Within HSE06, on the structure from r2SCAN, ZnInF₃ [P6₃/mmc, #194] is found to have a HSE06 electronic dielectric constant of 3.42.